DFT results

Formula  Space group  System  Functional  Remark  Result
AgCo$_4$Se$_8$  #119  neutral point defect Se$_\text{i}$, vs. pure elements, 26 atoms/cell  AM05  doubtful: it includes the strain energy of another functional's geometry  energy of formation 0.41 eV
La$_4$MgCaS$_6$  #10  -  MS-PBEl  -  formation enthalpy -2.01 eV atom⁻¹
ZnTi$_3$N$_2$  #194  -  HSE12s  -  density of states N(E) averaged over approximately E$_F$ ± 0.4 eV 0.383 states/eV per atom
Na5HCl4  I4/mmm  -  SevenNet-l3i5 (machine-learned potential)  without LO-TO splitting  highest phonon wavenumber at q = 0 (without LO–TO splitting) 634 cm^-1
SnInZr  #63  -  HSEsol  -  density of states N(E) averaged over approximately E$_F$ ± 0.2 eV 0.423 states/eV per atom
ScRuNiZn  F-43m  -  HSE  -  calculated band gap 0.00 eV
CdNaRbO$_2$ (001)  #15  slab thickness = 7.2 Å  BEEF-vdW  doubtful: it includes the strain energy of another functional's geometry  surface energy σ 0.45 J m-2
Sb$_2$VO$_5$  #2  -  OFR2  -  largest on-site spin moment 0.936 Bohr magnetons
cubic SnO$_2$  #205  point defect Mg$_\text{Sn}$, 1 out of 16  optB88-vdW+U  -  total magnetization of the cell 2 Bohr magnetons; largest on-site spin moment 0.169 Bohr magnetons
Ni$_4$Pd$_3$  #160  -  GGA-PBEsol  -  a-axis lattice constant 2.625 Å; c lattice constant 43.69 Å
hexagonal-diamond Ge  P63/mmc  Co substituting for Ge, 1 in 48  GGA-PBEsol  -  calculated E$_{LUMO}$ − E$_{HOMO}$ 0.000 eV
Al$_2$SiTe (110)  #122  slab thickness = 6.3 Å  r²SCAN  -  electron affinity 4.99 eV
HoOH  #216  -  r²SCAN  -  B$_0$ 136 GPa
RhRuTi$_2$  #225  -  r2SCAN+rVV10  -  density of states N(E) averaged over approximately E$_F$ ± 0.4 eV 0.883 states/eV per atom
Al$_6$CrTi  #123  neutral point defect Al$_\text{Ti}$, periodic cell with 32 atoms  r²SCAN  -  density of states N(E) averaged over approximately E$_F$ ± 0.4 eV 0.369 states/eV per atom; spin polarization P close to the Fermi level -8.98 %; total magnetization of the cell 8.521 Bohr magnetons; largest on-site spin moment 2.691 Bohr magnetons
Zr4ZnIn  C2/m  (110) surface, 14.5 Å film  LDA  -  vacuum work function 3.50 eV
Ag$_2$Au$_2$Sr (100)  #139  slab thickness = 8.3 Å  GGA-PBEsol  doubtful  density of states N(E) averaged over approximately E$_F$ ± 0.2 eV 0.451 states/eV per atom
NiPtCo$_2$Fe$_2$  #164  -  HSE  -  net spin moment 1.80 μB per atom
In2Ga2Al3P7  R3m  neutral P vacancy (site 4 of 7), 42-atom cell  PBEsol+D3(BJ)  doubtful  total magnetization of the cell 0.321 Bohr magnetons; largest on-site spin moment 0.038 Bohr magnetons
Pt$_2$SrAs$_2$  #14  -  LDA+SOC  -  density of states N(E) averaged over approximately E$_F$ ± 0.4 eV 0.459 states/eV per atom
AuRb$_3$I$_2$ (100)  #139  slab thickness = 5.1 Å  r2SCAN+D4  -  VBM depth below vacuum 5.18 eV
Ni$_4$Co$_2$Zr  -  film, in (101) orientation,, thickness ≈ 11 Å, indices referred to the ordered cell, Pt substituted for the outermost Ni  r²SCAN  doubtful  vacuum work function 5.09 eV
Mg3YCu3  P63/m  (0001) surface, 10.9 Å film  HSE  doubtful: it includes the strain energy of another functional's geometry  surface energy σ 1.05 J m-2
Al$_{11}$ZnTi$_4$  #99  point defect Ga$_\text{Al}$ (site 6 of 7), doped with 4.55% gallium  GGA-PBEsol  -  density of states N(E) averaged over approximately E$_F$ ± 0.4 eV 0.371 states/eV per atom
Sc2ZrGaN  P4/mmm  -  SCAN  -  density of states N(E) averaged over approximately E$_F$ ± 0.4 eV 0.501 states/eV per atom
SnInAu$_2$  #59  -  HSE  -  calculated band gap 0.00 eV
H$_3$OBr  #160  -  rVV10  -  hole effective mass (harmonic mean over directions) 1.206 mₑ
Al3BN2P2  P3m1  -  PET-MAD-S 1.6 (machine-learned potential)  without LO-TO splitting  highest phonon wavenumber at q = 0 (without LO–TO splitting) 814 cm^-1
Zn$_2$IrTa (110)  #216  slab thickness = 6.5 Å  r2SCAN+SOC  -  surface energy σ 1.95 J m-2
MoZrSi  #62  point defect Au$_\text{Mo}$, doped with 12.5% gold  r²SCAN  -  density of states N(E) averaged over approximately E$_F$ ± 0.4 eV 0.449 states/eV per atom
Nb$_2$HfSi$_2$C$_5$  #8  vanadium dopant on a Nb site (site 1 of 2), 1 out of 6  HISS  doubtful: the cell isn't fully relaxed  density of states N(E) averaged over approximately E$_F$ ± 0.4 eV 0.224 states/eV per atom
YLiS$_2$  #166  -  r²SCAN  -  B$_0$ 51 GPa